Q: What does r2SCAN with HSE06 band edges give for a film of V3Si on 6H-SiC(0001) (remark: this method failed its lab check)?
A: The electron barrier is 0.32 eV and the hole barrier is 2.59 eV.

Q: What does hybrid DFT (HSE06) give for NiSi(101)/Si(111) interface with N substituted for Si (sheet concentration of 1.95×10¹⁴ atoms/cm²) (remark: another sort of site lies lower; an idealized interface; the same calculation in r2SCAN failed its lab check)?
A: The electron barrier is 0.81 eV and the hole barrier is 0.35 eV.

Q: What does r2SCAN with HSE06 band edges give for a film of Ta5Si3 on Si(100), with O segregation (remark: this method failed its lab check)?
A: The electron barrier is 0.50 eV and the hole barrier is 0.62 eV.

Task: estimate the r2SCAN with HSE06 band edges result for a film of Cr3Ge on Ge(100).
Answer: electron barrier 0.52 eV and hole barrier 0.13 eV

Task: estimate the r2SCAN with HSE06 band edges result for a film of CoSi2 on Si(100), with Sr segregation (remark: this method failed its lab check).
Answer: electron barrier 0.29 eV and hole barrier 0.83 eV

Task: estimate the r2SCAN with HSE06 band edges result for a film of LaPt2 on Ge(110) (remark: this method failed its lab check).
Answer: electron barrier 0.51 eV and hole barrier 0.14 eV

Q: What does r2SCAN+rVV10 with HSE06 band edges give for P-62m Pt2Ge(10-10)/Pm-3m Ca3PN(110) (remark: this method failed a lab check: a barrier's change between two metals on one substrate)?
A: The electron barrier is 1.36 eV and the hole barrier is 0.25 eV.

Task: estimate the r2SCAN+rVV10 with HSE06 band edges result for P-6m2 WN(10-10)/Fm-3m SrF2(111) (remark: this method failed a lab check: a barrier's change between two metals on one substrate).
Answer: electron barrier 3.41 eV and hole barrier 5.66 eV

Q: What does r2SCAN+rVV10 with HSE06 band edges give for P-6m2 WC(11-20)/Pnna BiTaO4(010) (remark: this method failed a lab check: a barrier's change between two metals on one substrate)?
A: The electron barrier is 1.24 eV and the hole barrier is 2.98 eV.

Task: estimate the r2SCAN with HSE06 band edges result for a film of Cr3Si on Si(111), with Mg segregation (remark: this method failed its lab check).
Answer: electron barrier 0.30 eV and hole barrier 0.82 eV

Task: estimate the hybrid DFT (HSE06) result for substitutional W on the Ni site at the NiSi2(110)/Si(110) interface (sheet concentration of 1.59×10¹⁴ atoms/cm²) (remark: another sort of site lies lower; a nearly equal site gives another shift; an idealized interface; the same calculation in r2SCAN failed its lab check).
Answer: electron barrier 0.44 eV and hole barrier 0.71 eV

Task: estimate the r2SCAN+rVV10 with HSE06 band edges result for monolayer SnSe2 on TiN(110) (remark: the sheet didn't stay whole; this method failed a lab check: a barrier's change between two contacts, against spectra).
Answer: electron barrier 0.003 eV and hole barrier 1.432 eV

Q: What does r2SCAN with HSE06 band edges give for a film of Ni on ZnO(000-1) (remark: this method failed its lab check)?
A: The electron barrier is -0.11 eV and the hole barrier is 2.61 eV.
In the lab, Ni on ZnO shows a Schottky barrier for electrons of 0.613 eV (MSM photodetector contact).

Q: What does r2SCAN with hybrid band edges give for Al0.5In0.5O1.09N0.27 in contact with GaN (remark: a learned potential made the glass; this method failed a lab check: barrier for electrons)?
A: The electron barrier is -0.757 eV.

Task: estimate the r2SCAN+rVV10 with HSE06 band edges result for P6/mmm SrAg5(0001)/R-3c Al6Ge5(10-11) (remark: this method failed a lab check: a barrier's change between two metals on one substrate).
Answer: electron barrier 0.46 eV and hole barrier 0.35 eV

Task: estimate the r2SCAN+rVV10 with HSE06 band edges result for Fm-3m TaN(100)/F-43m BN(110) (remark: this method failed a lab check: a barrier's change between two metals on one substrate).
Answer: electron barrier 3.42 eV and hole barrier 2.38 eV